DFT results

r²SCAN, without spin-orbit coupling, over all directions gives N2SrZr [R-3m] a m_e* of 0.30 m₀.

r²SCAN+rVV10, without spin-orbit coupling, over all directions predicts that CdZnSe2 [P-4m2] has a m_e* of 0.12 m₀.

HSE06 with spin-orbit coupling where it matters, over all directions gives Ga2GeMgN4 [Pmn21] a m_e* of 0.24 m₀.

r²SCAN+rVV10, without spin-orbit coupling, over all directions predicts that CsSmCdSe3 [Cmcm] has a m_e* of 0.55 m₀.

r²SCAN, over all directions gives Bi3AsTe6 [R3m] a m_e* of 0.31 m₀.

r²SCAN, without spin-orbit coupling, over all directions gives ordered CdSn0.5Si0.5P2 [I-4] a m_e* of 0.17 m₀.

r²SCAN+rVV10 gives Bi3O12SbW2 [P1] a m_e* of 1.52 m₀.

r²SCAN, without spin-orbit coupling, over all directions gives Au2SnO3 [P212121] a m_e* of 1.08 m₀.

r2SCAN predicts that Ag2BeSiO4 [Pca21] has a m_e* of 0.46 m₀.

r²SCAN+rVV10, without spin-orbit coupling, over all directions gives ordered Cd0.75Zn0.25Se [I-42m] a m_e* of 0.11 m₀.

r²SCAN, over all directions gives Ga2HgSe2 [R-3m] a m_e* of 0.15 m₀.

r²SCAN, without spin-orbit coupling, over all directions gives tetragonal SiS2 [I-42d] a m_e* of 0.53 m₀.

HSE06 with spin-orbit coupling where it matters, over all directions gives AlN [F-43m] (carriers: electrons) a m_e* of 0.37 m₀.

r²SCAN+rVV10 predicts that CrGe2S14Y6 [P1] has a m_e* of 2.75 m₀.

HSE06 with spin-orbit coupling where it matters, over all directions predicts that BiInO6Te [P-31c] has a m_e* of 0.50 m₀.

HSE06 with spin-orbit coupling where it matters, over all directions gives Pb6GeO8 [F-43m] a m_e* of 0.55 m₀.